Computed values

| compound | case | functional | QTAIM charge of the reacting Ti atom at the transition state [e] | QTAIM charge of the reacting N atom at the transition state [e] | QTAIM charge of the reacting Zn atom at the transition state [e] | QTAIM charge of the reacting C atom at the transition state [e] |
|---|---|---|---|---|---|---|
| bare (100) face of TiN | reaction ZnEt2 → ZnEt* + Et* (ZnEt2 = diethylzinc) at a full inhibitor layer of aniline (bound by aniline → C6H6N* + ½ H2; 4.5 per nm²), less one molecule per cell,, supercell area of 1.78 nm² | r2SCAN+rVV10 | 1.92 | -1.68 | 0.91 | -0.48 |